Task: estimate the r²SCAN+rVV10 result for polar orthorhombic (Pca21) HfO2 with Zr on 75% of the cation sites, with the dopants filling adjacent cation planes in turn, normal to the polar phase's b axis (stress-free, Zr24Hf8O64 cell, single domain, axis 1 the long one and 3 along the polarization as counted from fluorite) (remark: not checked against measurements).
Answer: e33 -1.60 C m⁻², e31 -1.64 C m⁻², e32 -1.78 C m⁻², e15 -0.25 C m⁻² and e24 0.70 C m⁻²

Task: estimate the PBEsol result for polar orthorhombic (Pca21) ZrO2 ((111) film at -2% biaxial strain, single domain, axis 1 the long one and 3 along the polarization as counted from fluorite) (remark: not checked against measurements).
Answer: e33 -2.08 C m⁻², e31 -1.20 C m⁻², e32 -1.96 C m⁻², e15 -0.18 C m⁻² and e24 0.80 C m⁻²

Q: What does r²SCAN+rVV10 give for wurtzite AlN with In on 16.7% of the cation sites ((0001) film at +2% biaxial strain, one quasi-random Al40In8N48 cell, single domain) (remark: not checked against measurements)?
A: The e33 is 1.74 C m⁻², the e31 is -0.48 C m⁻², the e15 is -0.23 C m⁻² and the e31,f is -1.06 C m⁻².

Task: estimate the r²SCAN+rVV10 result for Ca/Si co-substituted wurtzite AlN with cation-site fractions of 4.17% Ca and 4.17% Si (zero stress, single Al44Ca2Si2N48 SQS, monodomain state) (remark: not checked against measurements).
Answer: e33 1.49 C m⁻², e31 -0.58 C m⁻², e15 -0.34 C m⁻² and e31,f -1.03 C m⁻²

Task: estimate the LDA result for polar Pca2₁ HfO2 containing Ca on 3.12% of cation sites together with compensating O-site vacancies on 1.56% of O sites ((001) thin film under +2% epitaxial strain, equal biaxial, one Hf31CaO63 SQS supercell, single-domain, Cartesian 1 along the longest lattice vector of the polar cell, 3 along +P with fluorite as the zero of polarization) (remark: not checked against measurements).
Answer: e33 -1.91 C m⁻², e31 -2.05 C m⁻², e32 -1.57 C m⁻², e15 -0.40 C m⁻² and e24 0.50 C m⁻²

Task: estimate the PBEsol result for wurtzite AlN with Mg on 12.5% of the cation sites and Sn on 12.5% of the cation sites (stress-free, one quasi-random Al36Mg6Sn6N48 cell, single domain) (remark: not checked against measurements).
Answer: e33 1.66 C m⁻², e31 -0.67 C m⁻², e15 -0.38 C m⁻² and e31,f -1.24 C m⁻²

Q: What does LDA give for w-GaN:In with In at 16.7% of cation sites ((0001) film, +1% biaxial strain, one Ga40In8N48 SQS, single-domain) (remark: not checked against measurements)?
A: The e33 is 1.02 C m⁻², the e31 is -0.41 C m⁻², the e15 is -0.30 C m⁻² and the e31,f is -0.69 C m⁻².

Q: What does PBEsol give for w-Al0.67Sc0.33N:La with La at 16.7% of cation sites ((0001) film, -3% biaxial strain, one Al24Sc16La8N48 SQS, single-domain) (remark: not checked against measurements)?
A: The e33 is 1.76 C m⁻², the e31 is -0.72 C m⁻², the e15 is -0.94 C m⁻² and the e31,f is -1.64 C m⁻².

Task: estimate the r²SCAN+rVV10 result for HfO2 in the polar orthorhombic phase (space group Pca2_1, No. 29) with uncompensated V_O on 1.56% of O sites (film orientation: (001), biaxial strain: +2%, cell: Hf32O63, single domain, long axis: 1, polarization direction (fluorite reference): 3) (remark: not checked against measurements).
Answer: e33 -2.13 C m⁻², e31 -2.66 C m⁻², e32 -1.72 C m⁻², e15 -0.51 C m⁻² and e24 0.46 C m⁻²

Task: estimate the PBEsol result for wurtzite AlN with 33.3% Sc on the cation sublattice, the Sc atoms occupying only every other basal plane (relaxed lattice, Al32Sc16N48 simulation cell, single ferroelectric domain).
Answer: e33 2.10 C m⁻², e31 -0.65 C m⁻², e15 -0.30 C m⁻² and e31,f -1.92 C m⁻²

Task: estimate the r²SCAN+rVV10 result for polar Pca2₁ HfO2 containing La on 6.25% of cation sites together with compensating O-site vacancies on 1.56% of O sites ((111) thin film under +2% epitaxial strain, equal biaxial, one Hf30La2O63 SQS supercell, single-domain, Cartesian 1 along the longest lattice vector of the polar cell, 3 along +P with fluorite as the zero of polarization) (remark: not checked against measurements).
Answer: e33 -1.56 C m⁻², e31 -2.95 C m⁻², e32 -2.03 C m⁻², e15 -0.50 C m⁻² and e24 0.58 C m⁻²

Task: estimate the r2SCAN result for Ca/Sn co-substituted wurtzite GaN with cation-site fractions of 16.7% Ca and 16.7% Sn (zero stress, single Ga32Ca8Sn8N48 SQS, monodomain state) (remark: not checked against measurements).
Answer: e33 1.05 C m⁻², e31 -0.47 C m⁻², e15 -0.32 C m⁻² and e31,f -0.87 C m⁻²